DFT results

Formula	Symmetry	System	Method	Remark	Result
rhodium monosilicide	Pnma, no. 62	freestanding 1.91-nm-thick (001)-oriented thin film, 24 atomic planes, Si termination top and bottom, bulk-truncated d<sub>12</sub>(Si–Rh) = 0.93 Å, 300 K, I ∥ [010]	PBEsol on rescaled r²SCAN geometries	not checked against measurements	ballistic conductance per width 9.89 G₀/nm; ballistic conductance per cross-sectional area 0.402 ×10¹⁵ S/m²; ratio to the bulk's ballistic conductance per area 1.05; ratio to the bulk's conductivity (at the same constant relaxation time) 0.959
hafnium(III) nitride	Fm-3m, no. 225	freestanding 0.39-nm-thick (111)-oriented thin film, 3 atomic planes, both outermost planes Hf, [10-1] transport at 300 K	DFT-r2SCAN	not checked against measurements; magnetic here, unlike the bulk, perhaps spuriously	ballistic conductance per width (Fermi level shifted by -0.2 eV) 4.88 G₀/nm; ballistic conductance per width (Fermi level shifted by -0.1 eV) 4.86 G₀/nm; ballistic conductance per width (Fermi level shifted by +0.1 eV) 5.21 G₀/nm; ballistic conductance per width (Fermi level shifted by +0.2 eV) 5.37 G₀/nm
gold	Fm-3m, no. 225	freestanding 1.19-nm-thick (111)-oriented thin film, 5 layers of atoms, upper face decorated with ordered hydrogen adatoms (6.8 nm⁻²), J ∥ [10-1], T = 300 K	RPBE on rescaled r²SCAN geometries	not checked against measurements	ballistic conductance per width (Fermi level shifted by -0.2 eV) 9.97 G₀/nm; ballistic conductance per width (Fermi level shifted by -0.1 eV) 10.0 G₀/nm; ballistic conductance per width (Fermi level shifted by +0.1 eV) 10.0 G₀/nm; ballistic conductance per width (Fermi level shifted by +0.2 eV) 10.3 G₀/nm
niobium monoarsenide	I4<sub>1</sub>md, no. 109	freestanding 0.69-nm-thick (100)-oriented thin film, 4 layers of atoms, upper face decorated with ordered oxygen adatoms (2.4 nm⁻²), J ∥ [010], T = 300 K	PBEsol on rescaled r²SCAN geometries	not checked against measurements; a slightly lower magnetic state may exist	ballistic conductance per width (Fermi level shifted by -0.2 eV) 3.67 G₀/nm; ballistic conductance per width (Fermi level shifted by -0.1 eV) 3.27 G₀/nm; ballistic conductance per width (Fermi level shifted by +0.1 eV) 1.92 G₀/nm; ballistic conductance per width (Fermi level shifted by +0.2 eV) 2.71 G₀/nm
Ru<sub>2</sub>Al<sub>3</sub>	I4/mmm, no. 139	freestanding 0.71-nm-thick (001)-oriented thin film, 5 atomic planes, Al termination top and bottom, bulk-truncated d<sub>12</sub>(Al–Ru) = 1.26 Å, 300 K, I ∥ [010]	RPBE on rescaled r²SCAN geometries	not checked against measurements	ballistic conductance per width 4.48 G₀/nm; ballistic conductance per cross-sectional area 0.480 ×10¹⁵ S/m²; ratio to the bulk's ballistic conductance per area 1.01; ratio to the bulk's conductivity (at the same constant relaxation time) 1.18
TaN	Fm-3m	free-standing 0.88 nm thick (100) film, 4 atomic layers, 300 K, current along [001]	PBEsol on rescaled r²SCAN geometries	not checked against measurements	ballistic conductance per width (Fermi level shifted by -0.2 eV) 14.3 G₀/nm; ballistic conductance per width (Fermi level shifted by -0.1 eV) 14.4 G₀/nm; ballistic conductance per width (Fermi level shifted by +0.1 eV) 14.7 G₀/nm; ballistic conductance per width (Fermi level shifted by +0.2 eV) 15.1 G₀/nm
copper dialuminide	I4/mcm, no. 140	freestanding 1.1-nm-thick (100)-oriented thin film, 11-layer slab, Al-terminated on both sides, outermost Al–Al interlayer spacing 1.09 Å before relaxation, ordered F adlayer on the top surface at 3.5 atoms/nm², transport along [001] at 300 K	DFT-r2SCAN	not checked against measurements; partly reconstructed from the ideal cut	ballistic conductance per width 12.1 G₀/nm; ballistic conductance per cross-sectional area 0.853 ×10¹⁵ S/m²; ratio to the bulk's ballistic conductance per area 0.765; ratio to the bulk's conductivity (at the same constant relaxation time) 0.595; ratio to the clean film's ballistic conductance (along the same crystal direction) 0.910
TiSi2	Fddd	free-standing 0.87 nm thick (111) film, with a the shortest axis and c the longest, 14 atomic layers, both faces Si-terminated and cut 0.28 Å above the next Si layer, with 4.4 Cl atoms/nm² adsorbed in an ordered layer on the top face, 300 K, current along [10-1]	PBEsol on rescaled r²SCAN geometries	not checked against measurements	ballistic conductance per width 4.06 G₀/nm; ballistic conductance per cross-sectional area 0.364 ×10¹⁵ S/m²; ratio to the bulk's ballistic conductance per area 0.621; ratio to the bulk's conductivity (at the same constant relaxation time) 0.333
OsSi	Pm-3m	free-standing 3.95 nm thick (110) film, 19 atomic layers, 300 K, current along [1-10]	PBEsol + non-self-consistent spin-orbit coupling on rescaled r²SCAN geometries	not checked against measurements	ballistic conductance per width (Fermi level shifted by -0.2 eV) 19.0 G₀/nm; ballistic conductance per width (Fermi level shifted by -0.1 eV) 16.7 G₀/nm; ballistic conductance per width (Fermi level shifted by +0.1 eV) 14.4 G₀/nm; ballistic conductance per width (Fermi level shifted by +0.2 eV) 15.2 G₀/nm
Pt<sub>2</sub>Al<sub>3</sub>	P-3m1, no. 164	freestanding 2.99-nm-thick (10-10)-oriented thin film, 25 atomic planes, both outermost planes Al, [0001] transport at 300 K	RPBE on rescaled r²SCAN geometries	not checked against measurements	ballistic conductance per width (Fermi level shifted by -0.2 eV) 12.0 G₀/nm; ballistic conductance per width (Fermi level shifted by -0.1 eV) 10.8 G₀/nm; ballistic conductance per width (Fermi level shifted by +0.1 eV) 9.60 G₀/nm; ballistic conductance per width (Fermi level shifted by +0.2 eV) 9.39 G₀/nm
niobium disilicide	P6<sub>2</sub>22, no. 180	freestanding 1.2-nm-thick (10-10)-oriented thin film, 17 atomic layers, symmetric Si termination, as-cut d<sub>12</sub> = 0.66 Å to the subsurface Si layer, T = 300 K, I ∥ [0001]	RPBE on rescaled r²SCAN geometries	not checked against measurements	ballistic conductance per width 5.26 G₀/nm; ballistic conductance per cross-sectional area 0.336 ×10¹⁵ S/m²; ratio to the bulk's ballistic conductance per area 0.989; ratio to the bulk's conductivity (at the same constant relaxation time) 0.405
TaC	Fm-3m	free-standing 1.79 nm thick (100) film, 8 atomic layers, 300 K, current along [011]	PBEsol on rescaled r²SCAN geometries	not checked against measurements	ballistic conductance per width 24.0 G₀/nm; ballistic conductance per cross-sectional area 1.05 ×10¹⁵ S/m²; ratio to the bulk's ballistic conductance per area 0.966; ratio to the bulk's conductivity (at the same constant relaxation time) 0.828
palladium monosilicide	Pnma, no. 62	freestanding 0.56-nm-thick (100)-oriented thin film, 8 atomic planes, Si termination top and bottom, bulk-truncated d<sub>12</sub>(Si–Pd) = 0.97 Å, 300 K, I ∥ [001]	RPBE on rescaled r²SCAN geometries	not checked against measurements	ballistic conductance per width (Fermi level shifted by -0.2 eV) 3.69 G₀/nm; ballistic conductance per width (Fermi level shifted by -0.1 eV) 3.32 G₀/nm; ballistic conductance per width (Fermi level shifted by +0.1 eV) 2.78 G₀/nm; ballistic conductance per width (Fermi level shifted by +0.2 eV) 3.01 G₀/nm
TaAs	I41md	free-standing 0.59 nm thick (001) film, 4 atomic layers, unlike faces with the top one Ta-terminated, with 8.4 O atoms/nm² adsorbed in an ordered layer on the top face, 300 K, current along the more conductive in-plane <100> axis	PBEsol on rescaled r²SCAN geometries	not checked against measurements	ballistic conductance per width 4.28 G₀/nm; ballistic conductance per cross-sectional area 0.569 ×10¹⁵ S/m²; ratio to the bulk's ballistic conductance per area 14.0; ratio to the bulk's conductivity (at the same constant relaxation time) 15.1; ratio to the clean film's ballistic conductance (along the same crystal direction) 1.24
WSi2	I4/mmm	free-standing 2.95 nm thick (110) film, 13 atomic layers, 300 K, current along [1-1-1]	RPBE on rescaled r²SCAN geometries	not checked against measurements	ballistic conductance per width (Fermi level shifted by -0.2 eV) 12.1 G₀/nm; ballistic conductance per width (Fermi level shifted by -0.1 eV) 10.5 G₀/nm; ballistic conductance per width (Fermi level shifted by +0.1 eV) 9.84 G₀/nm; ballistic conductance per width (Fermi level shifted by +0.2 eV) 9.92 G₀/nm
cobalt monosilicide	P2<sub>1</sub>3, no. 198	freestanding 0.76-nm-thick (111)-oriented thin film, top surface Co-terminated (cut 0.71 Å above the next Si layer), bottom surface different, 12 atomic layers, ordered H coverage of 3 nm⁻² on top only, 300 K, I ∥ [10-1]	RPBE on rescaled r²SCAN geometries	not checked against measurements; functionals differ widely on its moments	ballistic conductance per width 2.43 G₀/nm; ballistic conductance per cross-sectional area 0.244 ×10¹⁵ S/m²; ratio to the bulk's ballistic conductance per area 3.23; ratio to the bulk's conductivity (at the same constant relaxation time) 2.77; share of the ballistic conductance in the majority spin channel 54 %; ratio to the clean film's ballistic conductance (along the same crystal direction) 0.911
platinum	Fm-3m, no. 225	freestanding 0.68-nm-thick (111)-oriented thin film, 3 layers of atoms, upper face decorated with ordered hydrogen adatoms (7.5 nm⁻²), J ∥ [10-1], T = 300 K	PBEsol + non-self-consistent spin-orbit coupling	not checked against measurements	ballistic conductance per width (Fermi level shifted by -0.2 eV) 10.6 G₀/nm; ballistic conductance per width (Fermi level shifted by -0.1 eV) 11.0 G₀/nm; ballistic conductance per width (Fermi level shifted by +0.1 eV) 11.5 G₀/nm; ballistic conductance per width (Fermi level shifted by +0.2 eV) 9.57 G₀/nm
Mo2N	I41/amd	free-standing 0.85 nm thick (100) film, 4 atomic layers, 300 K, current along [010]	DFT-r2SCAN	not checked against measurements	ballistic conductance per width (Fermi level shifted by -0.2 eV) 7.88 G₀/nm; ballistic conductance per width (Fermi level shifted by -0.1 eV) 6.28 G₀/nm; ballistic conductance per width (Fermi level shifted by +0.1 eV) 6.14 G₀/nm; ballistic conductance per width (Fermi level shifted by +0.2 eV) 6.89 G₀/nm
zirconium(III) nitride	Fm-3m, no. 225	freestanding 1.13-nm-thick (110)-oriented thin film, number of atomic layers: 7, T: 300 K, transport axis: [1-10]	DFT-r2SCAN	not checked against measurements; magnetic here, unlike the bulk, perhaps spuriously	ballistic conductance per width 10.7 G₀/nm; ballistic conductance per cross-sectional area 0.733 ×10¹⁵ S/m²; ratio to the bulk's ballistic conductance per area 0.650; ratio to the bulk's conductivity (at the same constant relaxation time) 0.394; share of the ballistic conductance in the majority spin channel 54 %
rhenium	P6<sub>3</sub>/mmc, no. 194	freestanding 1.78-nm-thick (0001)-oriented thin film, number of atomic layers: 8, T: 300 K, transport axis: [1-100]	RPBE on rescaled r²SCAN geometries	not checked against measurements	ballistic conductance per width 23.5 G₀/nm; ballistic conductance per cross-sectional area 1.01 ×10¹⁵ S/m²; ratio to the bulk's ballistic conductance per area 0.918; ratio to the bulk's conductivity (at the same constant relaxation time) 0.987
OsAl	Pm-3m, no. 221	freestanding 0.85-nm-thick (110)-oriented thin film, number of atomic layers: 4, T: 300 K, transport axis: [1-10]	PBEsol + non-self-consistent spin-orbit coupling on rescaled r²SCAN geometries	not checked against measurements	ballistic conductance per width 9.18 G₀/nm; ballistic conductance per cross-sectional area 0.840 ×10¹⁵ S/m²; ratio to the bulk's ballistic conductance per area 0.672; ratio to the bulk's conductivity (at the same constant relaxation time) 0.471
dipalladium silicide	P-62m, no. 189	freestanding 1.68-nm-thick (10-10)-oriented thin film, 21 atomic planes, Pd termination top and bottom, bulk-truncated d<sub>12</sub>(Pd–Si) = 0.34 Å, 300 K, I ∥ [0001]	DFT-r2SCAN	not checked against measurements	ballistic conductance per width (Fermi level shifted by -0.2 eV) 8.62 G₀/nm; ballistic conductance per width (Fermi level shifted by -0.1 eV) 7.29 G₀/nm; ballistic conductance per width (Fermi level shifted by +0.1 eV) 7.28 G₀/nm; ballistic conductance per width (Fermi level shifted by +0.2 eV) 7.79 G₀/nm
Ni	Fm-3m	free-standing 0.69 nm thick (100) film, 4 atomic layers, 300 K, current along [011]	DFT-PBEsol	not checked against measurements	ballistic conductance per width 14.8 G₀/nm; ballistic conductance per cross-sectional area 1.65 ×10¹⁵ S/m²; ratio to the bulk's ballistic conductance per area 0.869; ratio to the bulk's conductivity (at the same constant relaxation time) 0.820; share of the ballistic conductance in the majority spin channel 32 %
Al<sub>2</sub>Sc	Fd-3m, no. 227	freestanding 1.83-nm-thick (100)-oriented thin film, 19 atomic layers, Al-terminated on both faces, 300 K, current along the more conductive in-plane <110> axis	DFT-r2SCAN	not checked against measurements	ballistic conductance per width 8.50 G₀/nm; ballistic conductance per cross-sectional area 0.360 ×10¹⁵ S/m²; ratio to the bulk's ballistic conductance per area 0.663; ratio to the bulk's conductivity (at the same constant relaxation time) 0.465
elemental ruthenium	P6<sub>3</sub>/mmc, no. 194	freestanding 0.68-nm-thick (11-20)-oriented thin film, 5 layers of atoms, upper face decorated with ordered fluorine adatoms (5 nm⁻²), J ∥ [1-100], T = 300 K	PBEsol on rescaled r²SCAN geometries	not checked against measurements; functionals differ widely on its moments	ballistic conductance per width (Fermi level shifted by -0.2 eV) 5.94 G₀/nm; ballistic conductance per width (Fermi level shifted by -0.1 eV) 6.05 G₀/nm; ballistic conductance per width (Fermi level shifted by +0.1 eV) 6.02 G₀/nm; ballistic conductance per width (Fermi level shifted by +0.2 eV) 6.42 G₀/nm
titanium monosilicide	Pnma, no. 62	freestanding 2.93-nm-thick (100)-oriented thin film, 36 atomic planes, Ti termination top and bottom, bulk-truncated d<sub>12</sub>(Ti–Si) = 0.86 Å, 300 K, I ∥ [001]	DFT-r2SCAN	not checked against measurements	ballistic conductance per width (Fermi level shifted by -0.2 eV) 9.93 G₀/nm; ballistic conductance per width (Fermi level shifted by -0.1 eV) 7.10 G₀/nm; ballistic conductance per width (Fermi level shifted by +0.1 eV) 9.83 G₀/nm; ballistic conductance per width (Fermi level shifted by +0.2 eV) 11.4 G₀/nm
Al<sub>3</sub>Hf	I4/mmm, no. 139	freestanding 1.99-nm-thick (001)-oriented thin film, D0_22, 9-layer slab with Al termination on both sides, T = 300 K, transport along [110]	RPBE on rescaled r²SCAN geometries	not checked against measurements	ballistic conductance per width 10.9 G₀/nm; ballistic conductance per cross-sectional area 0.418 ×10¹⁵ S/m²; ratio to the bulk's ballistic conductance per area 0.920; ratio to the bulk's conductivity (at the same constant relaxation time) 0.668
molybdenum monophosphide	P-6m2, no. 187	freestanding 0.65-nm-thick (11-20)-oriented thin film, 4 layers of atoms, upper face decorated with ordered chlorine adatoms (5.6 nm⁻²), J ∥ [1-100], T = 300 K	RPBE on rescaled r²SCAN geometries	not checked against measurements; functionals differ widely on its moments; the adsorbed atoms are so close that they probably repel and overlap	ballistic conductance per width 3.39 G₀/nm; ballistic conductance per cross-sectional area 0.403 ×10¹⁵ S/m²; ratio to the bulk's ballistic conductance per area 0.676; ratio to the bulk's conductivity (at the same constant relaxation time) 0.236; share of the ballistic conductance in the better-conducting spin channel 52 %; ratio to the clean film's ballistic conductance (along the same crystal direction) 1.11
titanium	P6<sub>3</sub>/mmc, no. 194	freestanding 0.7-nm-thick (0001)-oriented thin film, number of atomic layers: 3, T: 300 K, transport axis: [11-20]	RPBE on rescaled r²SCAN geometries	not checked against measurements; functionals differ widely on its moments	ballistic conductance per width 9.48 G₀/nm; ballistic conductance per cross-sectional area 1.04 ×10¹⁵ S/m²; ratio to the bulk's ballistic conductance per area 1.68; ratio to the bulk's conductivity (at the same constant relaxation time) 1.43; share of the ballistic conductance in the majority spin channel 52 %
triniobium aluminide	Pm-3n, no. 223	freestanding 0.49-nm-thick (111)-oriented thin film, 7 atomic planes, both outermost planes Al, [10-1] transport at 300 K	PBEsol on rescaled r²SCAN geometries	not checked against measurements; very sensitive to the Fermi level	ballistic conductance per width (Fermi level shifted by -0.2 eV) 3.95 G₀/nm; ballistic conductance per width (Fermi level shifted by -0.1 eV) 4.22 G₀/nm; ballistic conductance per width (Fermi level shifted by +0.1 eV) 2.21 G₀/nm; ballistic conductance per width (Fermi level shifted by +0.2 eV) 2.63 G₀/nm
nickel monosilicide	Pnma, no. 62	freestanding 1.11-nm-thick (001)-oriented thin film, 16-atomic-layer slab, both surfaces Si-terminated, unrelaxed spacing of 0.59 Å to the subsurface Ni layer, ordered F adlayer (5.9 atoms/nm²) on the top surface, T = 300 K, transport along [010]	DFT-r2SCAN	not checked against measurements	ballistic conductance per width 8.28 G₀/nm; ballistic conductance per cross-sectional area 0.576 ×10¹⁵ S/m²; ratio to the bulk's ballistic conductance per area 1.02; ratio to the bulk's conductivity (at the same constant relaxation time) 0.824; ratio to the clean film's ballistic conductance (along the same crystal direction) 1.08
ScAl	Pm-3m, no. 221	freestanding 0.48-nm-thick (110)-oriented thin film, number of atomic layers: 2, T: 300 K, transport axis: [001]	RPBE on rescaled r²SCAN geometries	not checked against measurements	ballistic conductance per width 3.73 G₀/nm; ballistic conductance per cross-sectional area 0.599 ×10¹⁵ S/m²; ratio to the bulk's ballistic conductance per area 1.58; ratio to the bulk's conductivity (at the same constant relaxation time) 1.50